Calculated properties

Task: estimate the r²SCAN result for Y$_6$CoIn$_2$ (space group Imm2).
Answer: states at the Fermi level per eV per atom of its element (Y 4d) 0.51, states at the Fermi level per eV per atom of its element (Co 3d) 0.29, states at the Fermi level per eV per atom of its element (In 5s) 0.017 and states at the Fermi level per eV per atom of its element (In 5p) 0.22

Q: What does r²SCAN give for Co$_2$HfIn (space group P4/mmm)?
A: The states at the Fermi level per eV per atom of its element (Co 3d) is 0.46, the states at the Fermi level per eV per atom of its element (Hf 5d) is 0.37, the states at the Fermi level per eV per atom of its element (In 5s) is 0.020 and the states at the Fermi level per eV per atom of its element (In 5p) is 0.26.

Q: What does r²SCAN give for MgCo$_3$B$_2$ (space group P6/mmm)?
A: The states at the Fermi level per eV per atom of its element (Co 3d) is 0.39 and the states at the Fermi level per eV per atom of its element (B 2p) is 0.088.

Task: estimate the r²SCAN result for Ca$_3$Au$_3$Zn$_2$ (space group Cmcm).
Answer: states at the Fermi level per eV per atom of its element (Ca 3d) 0.39, states at the Fermi level per eV per atom of its element (Au 5d) 0.043 and states at the Fermi level per eV per atom of its element (Zn 3d) 0.005

Q: What does r²SCAN give for Sr$_2$Au$_7$Bi (space group P-4m2)?
A: The states at the Fermi level per eV per atom of its element (Sr 4d) is 0.28, the states at the Fermi level per eV per atom of its element (Au 5d) is 0.072, the states at the Fermi level per eV per atom of its element (Bi 6s) is 0.038 and the states at the Fermi level per eV per atom of its element (Bi 6p) is 0.47.

Q: What does r²SCAN give for Sc2MgAg (space group Fm-3m)?
A: The states at the Fermi level per eV per atom of its element (Sc 3d) is 1.18 and the states at the Fermi level per eV per atom of its element (Ag 4d) is 0.10.

Task: estimate the r²SCAN result for ordered LaIn$_{0.5}$Al$_{2.5}$ (space group Amm2).
Answer: states at the Fermi level per eV per atom of its element (La 5d) 0.49, states at the Fermi level per eV per atom of its element (La 4f) 0.071, states at the Fermi level per eV per atom of its element (In 5s) 0.020, states at the Fermi level per eV per atom of its element (In 5p) 0.22 and states at the Fermi level per eV per atom of its element (Al 3p) 0.22

Q: What does r²SCAN give for BaRu$_2$O$_8$ (space group C2/m)?
A: The states at the Fermi level per eV per atom of its element (Ba 5d) is 0.077, the states at the Fermi level per eV per atom of its element (Ru 4d) is 1.17 and the states at the Fermi level per eV per atom of its element (O 2p) is 0.46.

Task: estimate the r²SCAN result for Sc$_7$Ru$_2$Se$_2$ (space group Imm2).
Answer: states at the Fermi level per eV per atom of its element (Sc 3d) 0.79, states at the Fermi level per eV per atom of its element (Ru 4d) 0.32 and states at the Fermi level per eV per atom of its element (Se 4p) 0.093

Q: What does r2SCAN+rVV10 give for Cs$_2$LiCrS$_4$ (space group Fddd)?
A: The states at the Fermi level per eV per atom of its element (Cr 3d) is 1.75 and the states at the Fermi level per eV per atom of its element (S 3p) is 0.48.

Q: What does r²SCAN give for CaLaGa$_4$ (space group Immm)?
A: The states at the Fermi level per eV per atom of its element (Ca 3d) is 0.41, the states at the Fermi level per eV per atom of its element (La 5d) is 0.64, the states at the Fermi level per eV per atom of its element (La 4f) is 0.062, the states at the Fermi level per eV per atom of its element (Ga 4s) is 0.013 and the states at the Fermi level per eV per atom of its element (Ga 4p) is 0.29.

Q: What does r²SCAN give for ScMgAgGa (space group F-43m)?
A: The states at the Fermi level per eV per atom of its element (Sc 3d) is 0.69, the states at the Fermi level per eV per atom of its element (Ag 4d) is 0.040, the states at the Fermi level per eV per atom of its element (Ga 4s) is 0.014 and the states at the Fermi level per eV per atom of its element (Ga 4p) is 0.29.